atomic H adsorbed on Co(0001), with a full layer of H in fcc hollows (coverage 1.19 per nm²) was studied in r²SCAN+rVV10, where its net Bader charge on the adsorbate equals -0.29 e, its work function change on adsorption equals 0.00 eV and its magnitude of the adsorbate's Hirshfeld spin moment equals 0.00 μB.
EtCp adsorbed on Ru(10-15) was studied in rev-vdW-DF2, where its net Bader charge on the adsorbate equals -0.38 e, its work function change on adsorption (one adsorbate per 1.35 nm²) equals -0.65 eV and its highest harmonic wavenumber of the adsorbate equals 3098 cm-1.
Within rev-vdW-DF2, the SiClF adsorbate on the silicon-terminated (111) face of C54-structured TiSi$_2$ already covered by 17.6 additional silicon atoms per square nanometer (1.36 nm² cell) (remark: the surface itself rearranges; the layer rearranges into a lower form than its reference; the layer has a lower arrangement that the search missed; the search may have missed a lower arrangement of the layer) is found to have a net Bader charge on the adsorbate of -0.14 e, a work function change on adsorption of 0.35 eV and a highest harmonic wavenumber of the adsorbate of 816 cm-1.
Within rev-vdW-DF2, RhO(EtCp) adsorbed on Rh(211) (remark: a bond is so stretched that an adsorbate may be little more than its pieces) is found to have a net Bader charge on the adsorbate of -0.69 e, a work function change on adsorption (one adsorbate per 1.07 nm²) of -0.67 eV and a highest harmonic wavenumber of the adsorbate of 3095 cm-1.
Within r²SCAN+rVV10, Sn(NMe2)4 adsorbed on α-cristobalite SiO2(101) with 4.9 Si-CH3 per nm² (coverage 0.61 per nm², intact) (remark: at best metastable, as a reacted form is lower in r2SCAN+rVV10) is found to have a net Bader charge on the adsorbate of 0.02 e and a vacuum level shift on adsorption of -0.07 eV.
Within rev-vdW-DF2, adsorbed CH$_3$CC on W(110) is found to have a net Bader charge on the adsorbate of -1.39 e, a work function change on adsorption (one adsorbate per 1.14 nm²) of -0.28 eV and a highest harmonic wavenumber of the adsorbate of 2998 cm-1.
Within rev-vdW-DF2, adsorbed CCC(C)O on Mo(321) is found to have a net Bader charge on the adsorbate of -2.71 e, a work function change on adsorption (one adsorbate per 1.11 nm²) of 0.26 eV and a highest harmonic wavenumber of the adsorbate of 1216 cm-1.
Within r²SCAN+rVV10, H$_2$S adsorbed on germanium (100)-(2×1) terminated with one Cl per dimer atom (coverage 0.78 per nm², intact) is found to have a net Bader charge on the adsorbate of 0.01 e and a vacuum level shift on adsorption of 0.13 eV.
SiBr$_2$I adsorbate on TaSi$_2$(10$\bar{1}$2), Si-terminated was studied in rev-vdW-DF2 (remark: some starts fell apart, so it may be short-lived), where its net Bader charge on the adsorbate equals -0.47 e, its work function change on adsorption (one adsorbate per 1.53 nm²) equals 0.14 eV and its highest harmonic wavenumber of the adsorbate equals 398 cm-1.
SiClI$_2$ adsorbed on the Si/Ti termination of Ti$_5$Si$_3$(0001) was studied in rev-vdW-DF2 (remark: the program warned about an electronic state; some starts fell apart, so it may be short-lived), where its net Bader charge on the adsorbate equals -0.92 e, its work function change on adsorption (one adsorbate per 1.44 nm²) equals -0.01 eV and its highest harmonic wavenumber of the adsorbate equals 396 cm-1.
Within r²SCAN+rVV10, tBuCOOH adsorbed on amorphous Si2N2O with 1.7 NH2, 3.4 OH and 3.4 NH per nm² (coverage 0.85 per nm², intact) (remark: one small patch, and a learned potential made the glass; the surface is metastable, as it has a lower form) is found to have a net Bader charge on the adsorbate of -0.05 e and a vacuum level shift on adsorption of -0.15 eV.
CH3NH adsorbed on Al/Ir-terminated IrAl(110) was studied in rev-vdW-DF2, where its net Bader charge on the adsorbate equals -0.58 e, its work function change on adsorption (one adsorbate per 1.02 nm²) equals -0.56 eV and its highest harmonic wavenumber of the adsorbate equals 3357 cm-1.
HCHO adsorbed on bare monoclinic HfO2(-111) (coverage 0.76 per nm², intact) was studied in r²SCAN+rVV10 (remark: a bond of the surface opens), where its net Bader charge on the adsorbate equals -0.11 e and its vacuum level shift on adsorption equals -0.06 eV.
NH adsorbed on a bare CoSi$_2$(111) slab with a Si-Co-Si surface trilayer (coverage 0.91 per nm², intact) was studied in r²SCAN+rVV10 (remark: a bond of the surface opens), where its net Bader charge on the adsorbate equals -1.51 e, its work function change on adsorption equals -0.43 eV and its magnitude of the adsorbate's Hirshfeld spin moment equals 0.00 μB.
RuCpEt(CO)2 adsorbed on bare β-Mo2N(001) (coverage 0.69 per nm², intact) was studied in r²SCAN+rVV10 (remark: partly dissociated, with a bond stretched by over 18%; the surface is metastable, as it has a lower form), where its net Bader charge on the adsorbate equals -2.06 e and its work function change on adsorption equals 0.24 eV.
surface-bound SiHBr on (10$\bar{1}$1)-oriented hexagonal MoSi$_2$ with silicon termination was studied in rev-vdW-DF2, where its net Bader charge on the adsorbate equals -0.08 e, its work function change on adsorption (one adsorbate per 1.07 nm²) equals 0.08 eV and its highest harmonic wavenumber of the adsorbate equals 2117 cm-1.
SiMe3(NMe2) adsorbed on 4H-SiC(0001), with one OH on each top Si atom (coverage 1.02 per nm², intact) was studied in r²SCAN+rVV10 (remark: an idealized termination), where its net Bader charge on the adsorbate equals 0.05 e and its vacuum level shift on adsorption equals -0.38 eV.
Within rev-vdW-DF2, CCHCH2CCCH2CHC adsorbed on Ir(211) is found to have a net Bader charge on the adsorbate of -0.90 e, a work function change on adsorption (one adsorbate per 1.09 nm²) of -0.82 eV and a highest harmonic wavenumber of the adsorbate of 3019 cm-1.
CN(ads) on clean Cu(111) (coverage 1.14 per nm², intact) was studied in r²SCAN+rVV10, where its net Bader charge on the adsorbate equals -0.64 e, its work function change on adsorption equals 0.68 eV and its magnitude of the adsorbate's Hirshfeld spin moment equals 0.00 μB.
phenol adsorbed on bare cubic TaN(100), distorted (coverage 0.65 per nm², intact) was studied in r²SCAN+rVV10 (remark: the thin slab distorts; the surface is metastable, as it has a lower form), where its net Bader charge on the adsorbate equals -0.99 e and its work function change on adsorption equals -0.11 eV.
HfNBr$_2$ adsorbed on the Hf/N termination of HfN(100) was studied in rev-vdW-DF2 (remark: the program warned about an electronic state), where its net Bader charge on the adsorbate equals -0.90 e, its work function change on adsorption (one adsorbate per 1.03 nm²) equals 0.78 eV and its highest harmonic wavenumber of the adsorbate equals 764 cm-1.
CH$_3$C(C)OH adsorbed on Ru/Si-terminated CsCl-type RuSi(110) was studied in rev-vdW-DF2, where its net Bader charge on the adsorbate equals -0.86 e, its work function change on adsorption (one adsorbate per 0.97 nm²) equals -0.41 eV and its highest harmonic wavenumber of the adsorbate equals 3304 cm-1.
Within r²SCAN+rVV10, Si$_2$H$_6$ on clean MgO(100) (coverage 0.71 per nm², intact) (remark: some Bader basins are ill defined) is found to have a net Bader charge on the adsorbate of -0.08 e.
Ni(cyclo[CCHCHCHCH])Cp adsorbed on Si-terminated NiSi2(111) was studied in rev-vdW-DF2, where its net Bader charge on the adsorbate equals -1.40 e, its work function change on adsorption (one adsorbate per 1.54 nm²) equals -0.26 eV and its highest harmonic wavenumber of the adsorbate equals 3131 cm-1.